Computed values

[ωB97M-V/SMD//B3LYP-D4] third TS of aqueous Si–N bond scission by HF in SiF3-N(SiH3)2 (a molecular model of silicon nitride), 3 further explicit waters, etchant at 1 mol/L, associative path; at this point: Si-O forms: Si(central)–N(leaving) Wiberg index = 0.48, IAO charge on the central Si atom = 2.03 e, q_IAO(leaving N) = -1.11 e, Wiberg index for the partially formed Si-O bond = 0.06
[ωB97M-V/SMD//B3LYP-D4] first intermediate in the aqueous cleavage of the Si-N bond of Si(NH2)2F-NHSiH3 (a cluster model of silicon nitride) by acid hydrolysis with H3O⁺, no further explicit waters, etchant at 1 mol/L, associative path; at this point: adduct: Si(central)–N(leaving) Wiberg index = 0.81, IAO charge on the central Si atom = 1.86 e, q_IAO(leaving N) = -1.19 e, Si-O Wiberg bond order (new bond) = 0.74
[ωB97M-V/SMD//B3LYP-D4] second TS on the Si-N cleavage pathway for the reaction between H2PO4⁻ and the silicon nitride model cluster Si(NHSiH3)3-NH2 (solvent: water), 3 further explicit waters, etchant at 1 mol/L, associative path; at this point: Si-N breaks: Si(central)–N(leaving) Wiberg index = 0.14, IAO charge on the central Si atom = 1.75 e, q_IAO(leaving N) = -0.83 e
[ωB97M-V/SMD//B3LYP-D4] the third transition state in the aqueous cleavage of the Si-N bond of Si(NH2)3-NHSi(OH)3 (a cluster model of silicon nitride) by water, 3 further explicit waters, in pure water, associative path; at this point: H transfer: Si(central)–N(leaving) Wiberg index = 0.45, IAO charge on the central Si atom = 1.75 e, q_IAO(leaving N) = -0.96 e
[ωB97M-V/SMD//B3LYP-D4] third transition state in the aqueous cleavage of the Si-N bond of Si(CH3)(OH)2-NHSiH3 (a cluster model of SiCN) by HF with H3O⁺, 3 further explicit waters, etchant at 1 mol/L, its parts already together, associative path; at this point: Si-N breaks and H transfer: Si(central)–N(leaving) Wiberg index = 0.10, IAO charge on the central Si atom = 1.87 e, q_IAO(leaving N) = -1.00 e
[ωB97M-V/SMD//B3LYP-D4] third transition state in the aqueous cleavage of the Si-N bond of Si(NH2)-NH at a corner of the cage Si4(NH)6, whose other corners bear H (a cluster model of silicon nitride) by F⁻, 3 further explicit waters, etchant at 1 mol/L, associative path; at this point: Si-N breaks: Si(central)–N(leaving) Wiberg index = 0.18, IAO charge on the central Si atom = 1.79 e, q_IAO(leaving N) = -1.01 e
[ωB97M-V/SMD//B3LYP-D4] second transition state in the aqueous cleavage of the Si-N bond of Si(NH2)3-NHSiF3 (a cluster model of silicon nitride) by HF with H3O⁺, 3 further explicit waters, etchant at 1 mol/L, its parts already together, associative path; at this point: 2 H transfers: Si(central)–N(leaving) Wiberg index = 0.74, IAO charge on the central Si atom = 1.76 e, q_IAO(leaving N) = -1.20 e
[ωB97M-V/SMD//B3LYP-D4] third activated complex formed as water breaks the Si–N bond of Si(NH2)3-N(SiH3)2 (a cluster mimicking silicon nitride) with the help of H2SO4 in an aqueous medium, 3 further explicit waters, etchant at 1 mol/L, its parts already together, associative path; at this point: H transfer: Si(central)–N(leaving) Wiberg index = 0.59, IAO charge on the central Si atom = 1.73 e, q_IAO(leaving N) = -1.22 e
[ωB97M-V/SMD//B3LYP-D4] the second intermediate in the aqueous cleavage of the Si-N bond of Si(NH2)2F-NHSiH3 (a cluster model of silicon nitride) by two HF, 3 further explicit waters, etchant at 1 mol/L, its parts already together, associative path; at this point: adduct: Si(central)–N(leaving) Wiberg index = 0.85, IAO charge on the central Si atom = 1.90 e, q_IAO(leaving N) = -1.17 e
[ωB97M-V/SMD//B3LYP-D4] second transition state in the aqueous cleavage of the Si-N bond of Si(NHSiH3)3-NH2 (a cluster model of silicon nitride) by NH2OH (by its O), 3 further explicit waters, etchant at 1 mol/L, associative path; at this point: Si-N breaks: Si(central)–N(leaving) Wiberg index = 0.17, IAO charge on the central Si atom = 1.74 e, q_IAO(leaving N) = -0.82 e
[ωB97M-V/SMD//B3LYP-D4] intermediate in the aqueous cleavage of the Si-N bond of Si(OH)3-NH2 (a cluster model of silicon nitride) by H2PO4⁻, 3 further explicit waters, etchant at 1 mol/L, associative path; at this point: adduct: Si(central)–N(leaving) Wiberg index = 0.41, IAO charge on the central Si atom = 1.85 e, q_IAO(leaving N) = -0.77 e
[ωB97M-V/SMD//B3LYP-D4] third intermediate in the aqueous cleavage of the Si-N bond of Si(NH2)2F-NH2 (a cluster model of silicon nitride) by OH⁻, 3 further explicit waters, etchant at 1 mol/L, associative path; at this point: adduct: Si(central)–N(leaving) Wiberg index = 0.70, IAO charge on the central Si atom = 1.78 e, q_IAO(leaving N) = -1.01 e, Si-O Wiberg bond order (new bond) = 0.87
[ωB97M-V/SMD//B3LYP-D4] first intermediate in the aqueous cleavage of the Si-N bond of Si(NH2)F2-NHSiH3 (a cluster model of silicon nitride) by water, 3 further explicit waters, in pure water, associative path; at this point: adduct: Si(central)–N(leaving) Wiberg index = 0.77, IAO charge on the central Si atom = 1.89 e, q_IAO(leaving N) = -1.19 e, Si-O Wiberg bond order (new bond) = 0.39
[ωB97M-V/SMD//B3LYP-D4] aqueous-phase Si(NHSiH3)3-NH2, reactant, before attack at the bond written as a dash: Si(central)–N(leaving) Wiberg index = 0.82, IAO charge on the central Si atom = 1.76 e, q_IAO(leaving N) = -1.05 e, HOMO eigenvalue = -9.426 eV, ε_LUMO (orbital may be diffuse) = 0.859 eV
[ωB97M-V/SMD//B3LYP-D4] first transition state in the aqueous cleavage of the Si-N bond of Si(OH)2-NH in the ring Si(OH)2NH(SiH2NH) (a cluster model of silicon nitride) by OH⁻, 3 further explicit waters, etchant at 1 mol/L, associative path; at this point: Si-O forms: Si(central)–N(leaving) Wiberg index = 0.71, IAO charge on the central Si atom = 1.80 e, q_IAO(leaving N) = -1.19 e, Wiberg index for the partially formed Si-O bond = 0.15
[ωB97M-V/SMD//B3LYP-D4] the fourth transition state in the aqueous cleavage of the Si-N bond of Si(CH3)(NH2)2-NHSiH3 (a cluster model of SiCN) by H3PO4, 3 further explicit waters, etchant at 1 mol/L, associative path; at this point: 2 H transfers: Si(central)–N(leaving) Wiberg index = 0.42, IAO charge on the central Si atom = 1.68 e, q_IAO(leaving N) = -0.93 e